DFT results

compound  case  theory  remark  out-of-plane IR intensity per cell [km/mol]
hydroxylated α-cristobalite SiO2(101) (single silanols, 4.9 OH/nm²)  band of the bend of OH bonded to Si (mixed with the Si-O stretch of OH bonded to Si; the lower in wavenumber of 2 such; one mode per cell) at the reacting site before the step O-HfCl3* + iPrOH → O-HfCl2(OiPr)* + HCl (earlier: HfCl4 binds at O-H and loses Cl as HCl), computational cell 1.6 nm² in area  rev-vdW-DF2  not checked against measurements  88
amorphous Si3N4 with 4.3 NH2/nm² and 4.3 NH/nm²  band of the rock of CH3 bonded to Si (the 3rd highest in wavenumber of 4 such; one mode per cell) at the reacting site after the step N-H* + SiMe3(NMe2) → N-SiMe3* + HNMe2, computational cell 1.2 nm² in area  DFT (PBEsol)  not checked against measurements; one small patch, and a learned potential made the glass; the product may have lower forms  1.7
pristine Ru(0001)  band of the symmetric Ru-N stretch of N bonded to C and three Ru (mixed with the motion of the slab's own bonds; one mode per cell) at the reacting site after the step NMe2* → NMe* + CH3* (earlier: NMe2 is adsorbed alone), computational cell 1.0 nm² in area  rev-vdW-DF2  not checked against measurements; the product may have lower forms  0.0
silicon (100)-(2×1) surface with one NH2 group and one hydrogen atom per dimer and the groups lined up on one side of the row  band of the bend of SiH bonded to three Si (mixed with the wag of NH2 bonded to Si; 2 modes per cell) at the reacting site after the step N-H* + SiMe3(NMe2) → N-SiMe3* + HNMe2, computational cell 1.2 nm² in area  rev-vdW-DF2  not checked against measurements; the product may have lower forms  1.7